Within PET-MAD-S 1.6 (machine-learned potential), Sb at the Te position (Sb_Te) (next to 4 Tl and 2 Zr) in Tl4ZrTe4 (C2/m) (substitution level 1/12) is found to have an energy of substitution of 1.39 eV. Within r²SCAN, S at the O position (S_O) (site 2 of 3) in BaNbP2O8 (C2/m) (substitution level 1/24) is found to have an energy of substitution of 2.87 eV. B substituting for Ga in wurtzite GaP (P63mc) (1 in 18) was studied in r²SCAN, where its energy of substitution equals 1.27 eV. Within r2SCAN+rVV10, Ni at the Ti position (Ni_Ti) in TiBr2I (Cmcm) (substitution level 1/8) (remark: doubtful: it includes the strain energy of another functional's geometry) is found to have an energy of substitution of 2.12 eV. Within r2SCAN+D3(BJ)-ATM, Cd at the Cu position (Cd_Cu) in MgCu2GeTe4 (I-42m) (substitution level 1/8) is found to have an energy of substitution of -0.04 eV. Within MACE-MPA-0 (machine-learned potential), Se substituting for In in Bi2Te3-type In2Te3 (R-3m) (1 in 14) (remark: doubtful: it includes the strain energy of another functional's geometry) is found to have an energy of substitution of 0.95 eV. Within r²SCAN, I substituting for Br (site 2 of 3) in K2TeBr6 (P21/c) (1 in 24) is found to have an energy of substitution of 0.42 eV. Cd at the In position (Cd_In) in InNbO4 (C2/m) (substitution level 1/6) was studied in GGA-PBEsol, where its energy of substitution equals 3.06 eV. Within SevenNet-0 (machine-learned potential), Fe substituting for Co in LaCoIn5 (P4/mmm) (1 in 4) is found to have an energy of substitution of 0.41 eV. Within GGA-PBEsol, N substituting for O (next to 2 Al and 2 Ga) in CuGa3Al2O8 (Imm2) (1 in 16) is found to have an energy of substitution of 2.74 eV. Ca at the Mg position (Ca_Mg) (11-fold site) in Mg4Ag2Cu (R-3m) (substitution level 1/16) was studied in HSE, where its energy of substitution equals 0.12 eV. Within GAM, Ni at the Ga position (Ni_Ga) (site 2 of 2) in beta-Ga2Se3 (substitution level 1/12) (remark: doubtful: it includes the strain energy of another functional's geometry) is found to have an energy of substitution of 2.09 eV. Within r²SCAN, Si at the B position (Si_B) in BaScB2O6 (R-3) (substitution level 1/8) is found to have an energy of substitution of -1.58 eV. S substituting for Te (site 1 of 2) in SrSn2Te3 (C2/m) (1 in 15) was studied in r2SCAN+SOC (remark: doubtful: it includes the strain energy of another functional's geometry), where its energy of substitution equals -0.57 eV. Within r²SCAN, Pd at the Cu position (Pd_Cu) in MgHfCu4 (F-43m) (substitution level 1/16) is found to have an energy of substitution of -0.71 eV. Within r²SCAN, As at the Sn position (As_Sn) in Ta3Sn (P4/mmm) (substitution level 1/8) is found to have an energy of substitution of -0.19 eV.